First-principles data

[MACE-MPA-0+D3(BJ) (machine-learned potential)] LiNbIrAl (space group F-43m): polycrystalline shear modulus in the Voigt-Reuss-Hill approximation = 103.4 GPa, Young's modulus E in the Hill approximation = 263.4 GPa, single-crystal elastic constant C11 = 279.2 GPa, single-crystal elastic constant C12 = 151.5 GPa, single-crystal elastic constant C44 = 142.8 GPa, VRH Poisson's ratio = 0.274